Crystal, Symmetry, System, Theory, Remark, Result, measured
TaSiC2, "P63mc, No. 186", -, SevenNet-0 (machine-learned potential), -, modulus of rigidity (Hill average) 71.06 GPa; Young's modulus E in the Hill approximation 190.4 GPa; single-crystal elastic constant C11 306.1 GPa; single-crystal elastic constant C12 137.6 GPa; single-crystal elastic constant C13 143.8 GPa; single-crystal elastic constant C33 320.9 GPa, -
GaAlN2, "P3m1, No. 156", "biaxially strained by +2% in the (11-20) plane, cell otherwise fixed", DFT (PBE), -, computed Eg 2.22 eV, -
Cs6OI4, "R-3c, No. 167", -, DFT-LDA, -, V/N 44.5 Å^3/atom, -
Si2As2O, "Cmc21, No. 36", -, DFT (PBEsol), -, direction-averaged hole mass mh (harmonic mean) 0.602 m_0, -
ScNbNi2, "Pm, No. 6", -, DFT (PBE), doubtful: it includes the strain energy of another functional's geometry, formation energy from the elements -0.28 eV atom⁻¹, -
Ni8GeSi7, "Pm, No. 6", uniaxial strain ∥ [100]: +1.5%, GFN1-xTB (tight binding), doubtful: it relaxed to a cell whose proportions differ from the given one's by over 8%, "E(ε) − E(0) 0.242 meV per atom; uniaxial stress (+ tensile, − compressive) 0.832 GPa", -
CaCdAsBr, "P-6m2, No. 187", -, PBEsol0, -, computed Eg 1.10 eV, -
PbHfO2S, "P4/mmm, No. 123", -, DFT (PBE), -, cell parameter a 4.128 angstrom; c-axis length 5.198 angstrom; density 8.432 g/cm3; mean nearest-neighbour distance 2.342 angstrom; shortest bond length from Hf to its first coordination sphere 2.064 angstrom; longest Hf–X distance (X = first-shell neighbor) 2.064 angstrom, -
hexagonal WO3, P6/mmm, at 3 GPa, HSE06 hybrid DFT, -, computed smallest valence-to-conduction band gap at the same k-point 2.518 eV, "WO3 (P21/c) at ambient pressure: smallest direct gap 3.5 eV (direct optical gap, photoelectrochemical)"
PbCdSSe, "R3m, No. 160", ε_biax = +3% in the (0001) plane, r²SCAN+rVV10, -, electron band mass 0.25 m_0, -
FeCoGeSi, P21, -, DFT (PBE), doubtful, "near-Fermi-level density of states (DOS, window half-width ≈ 0.2 eV) 0.351 states/eV per atom; spin polarisation of the electronic states near the Fermi level -46.16 %", -
Hf2ZrTiSe8, "P-3m1, No. 164", ε_biax = -2.4% in the (0001) plane, r²SCAN+D3(BJ), -, cell parameter a 3.622 angstrom; c-axis length 24.82 angstrom; density 6.642 g/cm3; mean nearest-neighbour distance 2.624 angstrom; shortest bond length from Ti to its first coordination sphere 2.566 angstrom; longest Ti–X distance (X = first-shell neighbor) 2.566 angstrom, -